- hexagonal La2O3 (P-3m1), substitutional Ge impurity at the La site, charge -2, spin 1/2, about C1 symmetry, nucleus: La with 7 O at 2.34 to 2.81 Å, 3.89 Å from the atom with the most spin: r2SCAN on HSE06 geometries (remark: this charge is never the stable one) N↑ − N↓ in the atom's Voronoi cell 0.006 electrons
- bare Ag(111), ordered monolayer of the thiol C11H24OS (R-SH → RS* + ½ H2, R = 11-hydroxyundecyl), 5.56 molecules per nm², 2 per cell: optB88-vdW on rev-vdW-DF2 geometries (remark: this kind of calculation missed its lab check; without the metal adatoms that real thiolates bind; such changes were mostly too negative; noisy by about 0.05 eV) coating-induced work function change 0.45 eV